Computed values

Mg4Bi3 (I-43d), neutral Bi antisite on the Mg site, 28-site supercell / MGGAC / density of states within about 0.4 eV of the Fermi energy: 0.455 states/eV per atom
MnFeCoPt (P4mm) / DFT (PBEsol) / density of states within about 0.4 eV of the Fermi energy: 1.175 states/eV per atom / spin polarisation of the electronic states near the Fermi level: 2.22 % / arithmetic mean of the Voigt and Reuss shear moduli: 89.36 GPa / Hill-averaged Young's modulus: 229.6 GPa / second-order elastic constant C11: 284.9 GPa / second-order elastic constant C12: 60.71 GPa
Fe13Ir3 (P4/mmm) / TM / density of states within about 0.4 eV of the Fermi energy: 0.696 states/eV per atom / spin polarisation of the electronic states near the Fermi level: -1.18 % / largest atomic spin magnetic moment: 2.704 μB
Sr2Pt4CuAl3 (P-4m2) / OFR2 / density of states within about 0.4 eV of the Fermi energy: 0.447 states/eV per atom
MoPd4 (I4/m), neutral Mo antisite on the Pd site, 30-site supercell / HISS / density of states within about 0.4 eV of the Fermi energy: 0.532 states/eV per atom
IrRh6Zn (P4/mmm), neutral Zn vacancy, 32-atom cell / r2SCAN+SOC / density of states within about 0.4 eV of the Fermi energy: 1.086 states/eV per atom
Zr6CN5 (C2/m) / DFT (PBEsol) / density of states within about 0.4 eV of the Fermi energy: 0.285 states/eV per atom
PtRh2S4 (I41/amd) / HSE06 hybrid DFT / density of states within about 0.4 eV of the Fermi energy: 0.408 states/eV per atom
ZrCd3 (Pm-3m) / r2SCAN+D3(BJ)-ATM / density of states within about 0.4 eV of the Fermi energy: 0.717 states/eV per atom
Mg8YAg4 (C2/m), neutral Mg vacancy (14-fold site), 26-site supercell / DFT (PBEsol) / density of states within about 0.4 eV of the Fermi energy: 0.500 states/eV per atom
La2Pd4Zn3Hg (C222) / BEEF-vdW / density of states within about 0.4 eV of the Fermi energy: 0.531 states/eV per atom / energy relative to the composition-weighted average of LaPd2Zn2 and LaPd2Hg2 in their I4/mmm forms: 5.578 meV/atom
Nb9Te16Se2 (Cm), far pair / AM05 / density of states within about 0.4 eV of the Fermi energy: 0.467 states/eV per atom
Ni2In3 (P-3m1), Y incorporated on the In sublattice (6-fold site), 11.1% Y substitution / r2SCAN meta-GGA / density of states within about 0.4 eV of the Fermi energy: 0.352 states/eV per atom
L12 Ni3Sn (Pm-3m) / r2SCAN+SOC / density of states within about 0.4 eV of the Fermi energy: 0.774 states/eV per atom
La2Cu2GeSn (P-6m2), neutral La vacancy, 24-site supercell / HSE06 hybrid DFT (remark: doubtful) / density of states within about 0.4 eV of the Fermi energy: 0.403 states/eV per atom
InB4P5 (Cm), neutral P vacancy (next to 3 B), 30-atom cell / r2SCAN meta-GGA / density of states within about 0.4 eV of the Fermi energy: 0.111 states/eV per atom
TaMo3Se8 (Pm), As incorporated on the Se sublattice (site 7 of 8), 6.25% As substitution / vdW-DF3-opt1 (remark: doubtful: the average over energy may be far from the value at the Fermi level itself, and can even change the other way) / density of states within about 0.4 eV of the Fermi energy: 0.375 states/eV per atom
Pb2TiNbO6 (Fm-3m), In substituting for Pb, 1 in 8 / HISS (remark: doubtful) / density of states within about 0.4 eV of the Fermi energy: 0.179 states/eV per atom
Hf3ZrRh2 (P4/mmm), neutral Zr antisite on the Hf site (13-fold site), 24-site supercell / DFT (PBEsol) / density of states within about 0.4 eV of the Fermi energy: 0.824 states/eV per atom
Sn2GeSi2 (P-1) / DFT (PBEsol) / density of states within about 0.4 eV of the Fermi energy: 0.107 states/eV per atom
Y5Zn2Bi (I4/mcm) / r2SCAN+SOC / density of states within about 0.4 eV of the Fermi energy: 0.802 states/eV per atom
WMo8 (I4/mmm), neutral Mo vacancy (next to 6 Mo and 2 W), 27-atom cell / r2SCAN meta-GGA (remark: doubtful) / density of states within about 0.4 eV of the Fermi energy: 0.635 states/eV per atom
gamma-molybdenum monocarbide, Al incorporated on the Mo sublattice, 1 in every 18 substituted / SOGGA / density of states within about 0.4 eV of the Fermi energy: 0.323 states/eV per atom
Ti2TaNbC4 (I4/mmm) / HSE06 hybrid DFT / density of states within about 0.4 eV of the Fermi energy: 0.234 states/eV per atom
YRh4Si2 (P42/mnm) / MVS / density of states within about 0.4 eV of the Fermi energy: 0.631 states/eV per atom
WPt14Pd (P4/mmm) / rev-vdW-DF2 / density of states within about 0.4 eV of the Fermi energy: 1.205 states/eV per atom
Hf2TaS5Te (P1), N substituting for S (site 2 of 5), 1 in 20 / r2SCAN+D3(BJ) (remark: doubtful: the cells may differ in a second way, such as a distortion that only some of them made, so their differences needn't come from the stated change) / density of states within about 0.4 eV of the Fermi energy: 0.195 states/eV per atom
MgPtPdAu (Pmmm), Pb incorporated on the Mg sublattice, 1 in every 8 substituted / SOGGA11 / density of states within about 0.4 eV of the Fermi energy: 0.521 states/eV per atom
TiIr2Al8 (Immm), Pb substituting for Al (next to 7 Al, 3 Ir and 1 Ti), 6.25% Pb / HSE06 hybrid DFT (remark: doubtful: the average over energy may be far from the value at the Fermi level itself, and can even change the other way) / density of states within about 0.4 eV of the Fermi energy: 0.187 states/eV per atom
Hf2Ni (I4/mcm), Cu incorporated on the Ni sublattice, 25% Cu substitution / DFT (PBEsol) / density of states within about 0.4 eV of the Fermi energy: 1.105 states/eV per atom
TaMo7 (R-3m) / TM / density of states within about 0.4 eV of the Fermi energy: 0.530 states/eV per atom
Y8C3NSe4 (R-3m), Zr incorporated on the Y sublattice (next to 2 C and 1 N), 12.5% Zr substitution / DFT-LDA / density of states within about 0.4 eV of the Fermi energy: 0.258 states/eV per atom